## La1 Y4 (#166)
MACE-MPA-0 (machine-learned potential) results
formation energy: 0.02 eV per atom

## Au1 In1 Mg1, thin film exposing the (110) face, ~9 Å thick, outermost Au replaced by Cu
r²SCAN results
density of states within about 0.2 eV of the Fermi level: 0.344 states/eV per atom